Compound  System  Functional  Result
gas-phase reaction HfI4 + SiH(OSiH3)3 → Hf(Si(OSiH3)3)I3 + HI  second reactant: a molecular model of a hydride; surface modeled: silica  ωB97X-D3(BJ)  H-I distance (new bond, second product) 1.61 Å; MBO(H–I) for the new bond in the second product 0.99
pre-reactive complex in the gas-phase reaction of TiI4 with (CH3)2NNH2 forming Ti(CH3N(CH3)NH)I3 and HI  multiplicity = 1  ωB97X-D3(BJ)  H–I separation for the bond created by the reaction 2.87 Å; Mayer bond order of the H–I bond formed in the reaction 0.02
pre-reaction complex of the gas-phase protolysis TiI4 + N2H4 → Ti(NH2NH)I3 + HI  multiplicity = 1  ωB97X-D3(BJ)  H–I separation for the bond created by the reaction 2.88 Å; Mayer bond order of the H–I bond formed in the reaction 0.03
precomplex for the vapor-phase conversion of HfI4 and Si(NH2)4 into Hf(NHSi(NH2)3)I3 and HI  singlet; second reactant: a molecular model of an amino group; surface modeled: silicon nitride  ωB97X-D3(BJ)  H–I separation for the bond created by the reaction 3.04 Å; Mayer bond order of the H–I bond formed in the reaction 0.00
pre-reaction complex of the gas-phase protolysis MoO2I2 + N2H4 → MoO2(NH2NH)I + HI  multiplicity = 1  ωB97X-D3(BJ)  H–I separation for the bond created by the reaction 2.87 Å; Mayer bond order of the H–I bond formed in the reaction 0.00
gas-phase reaction HfI4 + Si(NH2)(OSiH3)3 → Hf(NHSi(OSiH3)3)I3 + HI  second reactant: a molecular model of an amino group on oxide; surface modeled: silicon oxynitride  ωB97X-D3(BJ)  H-I distance (new bond, second product) 1.61 Å; MBO(H–I) for the new bond in the second product 0.99
the transition state of the gas-phase addition WOCl4 + HI → W(OH)Cl4I  singlet path  ωB97X-D3(BJ)  distance between the H and I atoms of the bond being broken 1.82 Å; Mayer bond index of the breaking H···I bond 0.62; length of the developing tungsten–iodine bond 2.92 Å; Mayer bond order (MBO) of the W–I bond being formed 0.60; length of the developing hydrogen–oxygen bond 1.32 Å; Mayer bond order (MBO) of the H–O bond being formed 0.31
first-order saddle point on the gas-phase protolysis pathway from TiI4 + H2O2 to Ti(OOH)I3 + HI  on the singlet potential energy surface  ωB97X-D3(BJ)  length of the developing hydrogen–iodine bond 1.92 Å; Mayer bond order (MBO) of the H–I bond being formed 0.52
the gas-phase silylation MoO2I2 + SiH4 → MoO2(SiH3)I + HI  -  ωB97X-D3(BJ)  H-I distance (new bond, second product) 1.61 Å; MBO(H–I) for the new bond in the second product 0.99
first-order saddle point along the gas-phase silylation pathway from TaI5 + SiH2Cl2 to Ta(SiHCl2)I4 + HI  on the singlet potential energy surface  ωB97X-D3(BJ)  length of the developing hydrogen–iodine bond 1.71 Å; Mayer bond order (MBO) of the H–I bond being formed 0.66
the transition state of the gas-phase addition WO2Cl2 + HI → WO(OH)Cl2I  singlet path  ωB97X-D3(BJ)  distance between the H and I atoms of the bond being broken 1.85 Å; Mayer bond index of the breaking H···I bond 0.57; length of the developing tungsten–iodine bond 3.13 Å; Mayer bond order (MBO) of the W–I bond being formed 0.43; length of the developing hydrogen–oxygen bond 1.28 Å; Mayer bond order (MBO) of the H–O bond being formed 0.35